1. Ca2RhVO6 [P21/c]: DFT (r2SCAN) valence-band separation Ev1 − Ev2 0.00 eV